Computed values

Si3P4 [Fd-3m, #227]
functional: r2SCAN
remark: doubtful
density of states within about 0.4 eV of the Fermi energy: 0.263 states/eV per atom